DFT results

S2Se2TeTi (space group P-1) (+3.6% biaxial strain in the (100) plane) was studied in HSE06+D3(BJ), where its calculated energy band gap equals 0.59 eV. Within GGA-PBEsol, Nb2SbAu9 (space group P-3m1) (remark: doubtful: a missing or small moment may come from starting with too little spin, or none; without LO-TO splitting) is found to have an ω_max(Γ) of 178 1/cm. Within GGA-PBEsol, Ac2Cs2SSe3 (space group Pm) is found to have an enthalpy of formation of -1.81 eV/atom. intermetallic BaPtTlSn2 (space group Imm2) was studied in MACE-MPA-0 (machine-learned potential), where its bulk modulus equals 47 GPa. the strontium gallium selenide Sr3Ga2Se6 (space group I4/mmm) was studied in SCAN+rVV10, where its cell volume per atom equals 27.3 Å³ per atom. the barium aluminum gallium oxide BaAlGaO4 (space group Cc) was studied in PBEsol+D3, where its hole eff. mass (directional harmonic avg.) equals 1.549 m_0 and its ΔE_mix vs. Ama2 BaAl2O4 and Ama2 BaGa2O4 equals 7.985 meV atom⁻¹. Within GGA-PBEsol, ClO2Rb (space group Cmcm) (-1% biaxial strain in the (001) plane) (remark: without LO-TO splitting) is found to have an ω_max(Γ) of 822 1/cm. the strontium calcium tin oxide SrCaSn2O6 (space group Amm2) was studied in GGA-PBEsol, where its polycrystalline transverse sound velocity equals 3.433 km/s and its Debye temperature derived from elastic moduli equals 488.5 K. the iridium cobalt silicide IrCoSi2 (space group Pmn2_1) was studied in PET-OMat-S (machine-learned potential), where its Hill shear modulus equals 85.69 GPa, its Young's modulus (Voigt–Reuss–Hill average) equals 224.3 GPa, its polycrystalline Poisson's ratio ν (Hill average) equals 0.309, its polycrystalline longitudinal sound velocity equals 5.668 km/s, its polycrystalline transverse sound velocity equals 2.980 km/s and its Debye temperature derived from elastic moduli equals 419.6 K. intermetallic In2AgZn (space group P4mm) was studied in vdW-DF2, where its cell volume per atom equals 26.5 Å³ per atom. Within GGA-PBEsol, intermetallic Ni4AuSn3 (space group P4/mmm) is found to have a cell volume per atom of 14.8 Å³ per atom. Within SevenNet-0 (machine-learned potential), WV2C2 (space group R-3m) is found to have a cell volume per atom of 10.9 Å³ per atom.